Calculated properties

* SrAgBiS3 (#11): r2SCAN+rVV10 principal component of the electric field gradient at the silver site 4.74 ×10²¹ V/m², EFG asymmetry (Ag) 0.09, principal component of the electric field gradient at the strontium site 2.86 ×10²¹ V/m², EFG asymmetry (Sr) 0.05, magnitude of e²qQ/h at the Sr site 21.1 MHz, highest zero-field quadrupole resonance frequency of the Sr nuclei 3.52 MHz
* KAc4F13 (#82): r²SCAN F 2p electron count per atom (filled states) 5.6, occupied F 2p band center relative to the valence band maximum -1.26 eV